An O atom (bonded to 1 Ga and 3 Zn; 2.94 Å from the defect) at an O vacancy with one H 2.2 Å away (charge -1; as H on metal; the missing O was bonded to 1 In, 1 Ga and 1 Zn; the metals nearest to the vacant site are In at 1.6 Å, Ga at 1.7 Å, Zn at 2.5 Å, Zn at 2.7 Å and Ga at 3.7 Å) in amorphous InGaZnO4 (a-InGaZnO4) was studied in LAK on r2SCAN geometries (remark: such values missed their lab check; a learned potential made the glass; metals trap two of the electrons, and in HSE06 such forms are almost never as stable as charge +1), where its quadrupole coupling C_Q of ¹⁷O equals -2.02 MHz.

Within LAK on r2SCAN geometries, an O atom (bonded to 3 In and 1 Zn; 2.64 Å from the defect) at an O vacancy holding one H (charge +1; as H on metal; the missing O was bonded to 3 In and 1 Zn; nearest metals In at 2.1 Å, In at 2.2 Å, Zn at 2.2 Å, In at 2.4 Å and Ga at 2.9 Å) in amorphous indium gallium zinc oxide with an atomic ratio of In:Ga:Zn = 3:1:1 (remark: such values missed their lab check; a learned potential made the glass) is found to have a quadrupole coupling C_Q of ¹⁷O of 2.20 MHz.

An O atom (bonded to 2 In, 1 Ga and 1 Zn; 2.84 Å from the defect) at an O vacancy holding one H (charge +1; as H on metal; the missing O was bonded to 2 In, 1 Ga and 1 Zn; nearest metals Ga at 2.1 Å, In at 2.2 Å, Zn at 2.3 Å, In at 2.9 Å and Ga at 3.5 Å) in amorphous indium gallium zinc oxide with an atomic ratio of In:Ga:Zn = 2:3:1 was studied in LAK on r2SCAN geometries (remark: such values missed their lab check; a learned potential made the glass), where its quadrupole coupling C_Q of ¹⁷O equals 2.89 MHz.

An O atom (bonded to 2 In, 1 Ga and 1 Zn; 3.77 Å from the defect) at an O vacancy holding one H (charge -1; as H on metal; the missing O was bonded to 2 Ga; nearest metals Ga at 1.9 Å, Ga at 2.3 Å, Zn at 2.6 Å, Ga at 2.9 Å and Zn at 3.0 Å) in amorphous indium gallium zinc oxide with an atomic ratio of In:Ga:Zn = 1:4:1 was studied in r²SCAN (remark: such values missed their lab check; a learned potential made the glass; metals trap two of the electrons, and in HSE06 such forms are almost never as stable as charge +1), where its quadrupole coupling C_Q of ¹⁷O equals -2.73 MHz and its field-gradient asymmetry η equals 0.50.